DFT results

With binary-encounter-Bethe (BEB) theory on Hartree-Fock orbitals with an ωB97M-V threshold, we obtain for gaseous NiFCl (name: chlorofluoronickel) (remark: not checked against measurements; Hartree-Fock's electronic state may differ from DFT's) a maximum total electron-impact ionization cross section of 6.59 Å² and an energy of the electron-impact ionisation cross-section maximum of 92 eV. With binary-encounter-Bethe (BEB) theory on Hartree-Fock orbitals with an ωB97M-V threshold, we obtain for gaseous PtCl4 (name: platinum tetrachloride) (remark: not checked against measurements; Hartree-Fock's electronic state may differ from DFT's) a maximum total electron-impact ionization cross section of 16.3 Å² and an energy of the electron-impact ionisation cross-section maximum of 76 eV. With binary-encounter-Bethe (BEB) theory on Hartree-Fock orbitals with an ωB97M-V threshold, we obtain for gaseous AlMe2(NHMe) (name: dimethyl(methylamido)aluminium) (remark: not checked against measurements) a maximum total electron-impact ionization cross section of 14.3 Å² and an energy of the electron-impact ionisation cross-section maximum of 71 eV. Calculations on gaseous IrCp(NH3) (name: ammine(cyclopentadienyl)iridium) with binary-encounter-Bethe (BEB) theory on Hartree-Fock orbitals with an ωB97M-V threshold (remark: not checked against measurements; Hartree-Fock's electronic state may differ from DFT's) yield a maximum total electron-impact ionization cross section of 22.7 Å² and an energy of the electron-impact ionisation cross-section maximum of 69 eV.